Computed values

Cd7Se6Te (R3m), neutral Se vacancy (site 1 of 6), 42-atom cell, from the pure elements | PBEsol | defect formation energy: 2.6 eV
MgCu5 (R32), neutral N interstitial, 24-atom cell, Mg-rich | HSE06 (remark: doubtful: it includes the strain energy of another functional's geometry) | defect formation energy: 1.7 eV
Sb₆Se₄Te₅ (P1̄), neutral point defect V_Se (6-fold site), supercell size: 30 atoms, reference: pure elements | HSE06+D3(BJ) (remark: doubtful: it includes the strain energy of another functional's geometry) | defect formation energy: 2.0 eV
BiPt₉Hf₂ (P4/mmm), neutral point defect Pt_Hf, supercell size: 24 atoms, reference: pure elements | HSE06 (remark: doubtful: it includes the strain energy of another functional's geometry) | defect formation energy: 4.8 eV
Mn₈Ta₃Ti (P3m1), neutral point defect V_Mn (site 1 of 4), supercell size: 36 atoms, reference: pure elements | PBEsol | defect formation energy: 2.7 eV
BiAg₄Ba₂As₃ (P4̄m2), neutral point defect Agᵢ, supercell size: 30 atoms, reference: pure elements | PBEsol | defect formation energy: 1.4 eV
Al₃AuCa₃Ge₂ (P31m), neutral point defect V_Al, supercell size: 27 atoms, reference: pure elements | LDA (remark: doubtful: it includes the strain energy of another functional's geometry) | defect formation energy: 1.5 eV
Lu5Ga3O (Fmmm), neutral Lu vacancy (4-fold site), 36-atom cell, from the pure elements | HSE06 (remark: doubtful: it includes the strain energy of another functional's geometry) | defect formation energy: 2.8 eV
PtGeS2Se (C2/m), neutral S-on-Ge antisite, 30-atom cell, from the pure elements | r2SCAN+rVV10+SOC (remark: doubtful: it includes the strain energy of another functional's geometry) | defect formation energy: 3.0 eV
Al₃Ga₃PAs₅ (Pm), neutral point defect V_Ga (next to 3 As and 1 P), supercell size: 24 atoms, reference: pure elements | PBEsol (remark: doubtful) | defect formation energy: 3.5 eV
Zn₃CdBe₃S₇ (R3m), neutral point defect V_S (site 6 of 7), supercell size: 42 atoms, reference: pure elements | PBEsol | defect formation energy: 1.2 eV
Al₃Ga₂InP₆ (P3m1), neutral point defect V_Al (site 3 of 3), supercell size: 48 atoms, reference: pure elements | PBEsol+D3(BJ) (remark: doubtful: it includes the strain energy of another functional's geometry) | defect formation energy: 4.8 eV
Ti₂HfC (Cmmm), neutral point defect V_Ti, supercell size: 36 atoms, reference: pure elements | HSE06 (remark: doubtful: it includes the strain energy of another functional's geometry) | defect formation energy: 4.3 eV
Pd₃Se₄ (R3̄m), neutral point defect Se_Pd (next to 6 Se), 28-atom simulation cell, Pd-rich chemical potentials | rVV10 | defect formation energy: 1.8 eV
Ga₇N₃As₄ (R3), neutral point defect V_Ga (site 3 of 3), supercell size: 42 atoms, reference: pure elements | r2SCAN+D3(BJ)-ATM | defect formation energy: 3.4 eV
AgKRbP (Amm2), neutral point defect P_Ag, supercell size: 32 atoms, reference: pure elements | HSE06 (remark: doubtful: it includes the strain energy of another functional's geometry) | defect formation energy: 0.9 eV
TiHf₂CN₂ (P3̄m1), neutral point defect V_Ti, supercell size: 24 atoms, reference: pure elements | PET-MAD-S 1.6 (machine-learned potential) | defect formation energy: 3.6 eV
Cu5Si (P-62m), neutral Cu vacancy (next to 9 Cu and 3 Si), 36-atom cell, Si-rich | HSE06 (remark: doubtful: it includes the strain energy of another functional's geometry) | defect formation energy: 0.8 eV
In₃Zr₅ (P6₃/mcm), neutral point defect Oᵢ, 32-atom simulation cell, In-rich chemical potentials | r2SCAN | defect formation energy: -5.9 eV
NiBa₄O₆ (R3̄c), neutral point defect V_Ni, supercell size: 44 atoms, reference: pure elements | r2SCAN+rVV10 (remark: doubtful: it includes the strain energy of another functional's geometry) | defect formation energy: 5.7 eV
Ga₃Y₁₀Sb₃ (P6̄2m), neutral point defect Hᵢ, supercell size: 32 atoms, reference: pure elements | vdW-DF2 (remark: doubtful: it includes the strain energy of another functional's geometry) | defect formation energy: -0.9 eV
Cu₉AuPt₂ (P4/mmm), neutral point defect V_Cu (site 2 of 4), supercell size: 48 atoms, reference: pure elements | PBEsol | defect formation energy: 1.5 eV
Ta₂PdTe₆ (C2/m), neutral point defect Pd_Te (site 3 of 3), supercell size: 27 atoms, reference: pure elements | HSE06 (remark: doubtful: it includes the strain energy of another functional's geometry) | defect formation energy: 0.9 eV
MoWSSe₃ (P6̄m2), neutral point defect V_Se (site 3 of 3), supercell size: 36 atoms, reference: pure elements | HSE06+D3(BJ) (remark: doubtful: it includes the strain energy of another functional's geometry) | defect formation energy: 3.6 eV